Crystal; Case; Functional; Remark; C_Q(¹⁷O) [MHz]
amorphous phase of InGaZnO4 (3 K/ps quench); "O atom (bonded to 3 In and 1 Zn; 3.29 Å from the defect) at interstitial H (charge +1; as a hydroxyl; nearest metals Zn at 2.6 Å, Ga at 2.6 Å, Zn at 2.7 Å, In at 2.8 Å and In at 3.2 Å)"; HSE06 on r2SCAN geometries; "such values missed their lab check; a learned potential made the glass; includes a lasting rearrangement of the glass"; 2.24